Simulation summary

With PET-OMat-S (machine-learned potential), we obtain for rock salt SiC (Fm-3m, No. 225) a structural energy difference relative to the R3m form of 753.8 meV per atom.